Simulation summary

Formula	System	Theory	Remark	Relative energy with respect to the wurtzite phase [meV per formula unit]
Al$_{0.75}$Sc$_{0.25}$N in the NaCl (B1) structure containing 2.08% calcium and 2.08% hafnium on the metal sites	stress-free, Al$_{34}$Sc$_{12}$HfCaN$_{48}$ SQS supercell, one configuration	HSE06 on r2SCAN+rVV10 geometries	the same calculation in r2SCAN+rVV10 missed its lab check	167.9